- diamond cubic Si [Fd-3m, #227], F_{i}–Zn_{Si} complex, charge +1, spin 1, about Cs symmetry, nucleus: Zn with 1 F at 2.09 Å and 3 Si at 2.42 to 2.44 Å, part of the defect, 2.44 Å from the atom with the most spin: HSE06 hybrid DFT (remark: the ground state is unsure; not fully relaxed; sensitive to the k-mesh; the isotropic part lacks core polarization) a_iso(⁶⁷Zn) -39.2 MHz, b(⁶⁷Zn) (hyperfine convention A∥ = a + 2b) -6.30 MHz
- wurtzite ZnO, Mn_{Zn} center, charge +1, spin 2, about Cs symmetry, nucleus: Zn with 4 O at 1.95 to 2.00 Å, 3.32 Å from the atom with the most spin, mean of 2 alike: HSE06 hybrid DFT (remark: the isotropic part lacks core polarization) a_iso(⁶⁷Zn) 1.84 MHz, b(⁶⁷Zn) (hyperfine convention A∥ = a + 2b) 0.21 MHz
- InGaZnO4 [P2/m], N on O's site next to Zn on Ga's site, Ga and Zn ordered in rows, charge +1, spin 1/2, on the O site with 2 Ga and 2 Zn at a mean 1.99 Å, about Cs symmetry, nucleus: Zn with 4 O at 1.91 to 2.01 Å, part of the defect, 3.16 Å from the atom with the most spin: HSE06 hybrid DFT (remark: this charge is never the stable one; the isotropic part lacks core polarization) a_iso(⁶⁷Zn) -0.27 MHz, b(⁶⁷Zn) (hyperfine convention A∥ = a + 2b) 0.10 MHz